First-principles data

SevenNet-0 (machine-learned potential) predicts that Ba₂ScTaO₆ (#123) has a Hill shear modulus of 85.82 GPa, an aggregate Young's modulus Y (VRH) of 214.1 GPa, an elastic stiffness constant C11 of 245.8 GPa, an elastic stiffness constant C12 of 77.41 GPa, an elastic stiffness constant C13 of 86.08 GPa and an elastic stiffness constant C33 of 286.6 GPa.
PBEsol+D3(BJ) predicts that AgAl₃As₂Te₂ (#115) has an elastic stiffness constant C33 of 90.65 GPa, an elastic stiffness constant C44 of 26.22 GPa, a Poisson's ratio (Hill) of 0.340, a longitudinal sound velocity vl (polycrystalline) of 4.461 km s⁻¹, a shear sound speed (polycrystalline) of 2.195 km s⁻¹ and a Debye temperature ΘD from the average sound velocity of 249.4 K.
r²SCAN gives InGaSb₂ (#115) (superlattice, 4/4 stacking) a density of 5.563 g cm⁻³, an average distance from each atom to its closest neighbor of 2.740 Å, a unit-cell parameter a of 4.491 Å, a unit cell dimension c of 25.34 Å, an average distance d_avg from In to the 4 nearest atoms of 2.810 Å and an average distance d_avg from Ga to the 4 nearest atoms of 2.688 Å.
MACE-MPA-0 (machine-learned potential) gives Ti2ZnSn (I4/mmm) (remark: without LO-TO splitting) an ω_max(Γ) of 244 cm^-1.